Simulation summary

A P-on-S substitution (site 1 of 3) in Pt4S4SeTe3 in Cm, monoclinic (1 out of 12) was studied in hybrid DFT (HSE06), where its calculated energy gap between occupied and unoccupied states equals 0.000 eV.